Q: What does HISS give for a Ge2O≡Si• center near the interface of HfO₂/SiO₂ with Si₀.₇₅Ge₀.₂₅(001) coherently strained to Si (0.4 Å into the Si0.75Ge0.25 from interface 4, the lower (001) face of Si0.75Ge0.25 against SiO2, total charge -1, reaction: Si-H → bare Si + H in a nearby bond) (remark: one path at one site in one model; the bonds that change differ from those named; the same calculation in HSE06 missed its lab check)?
A: The energy of the transition state relative to the neutral passivated site alone and an electron at the conduction edge of Si0.75Ge0.25 is 2.64 eV and the energy of the final state relative to the neutral passivated site alone and an electron at the conduction edge of Si0.75Ge0.25 is 1.80 eV.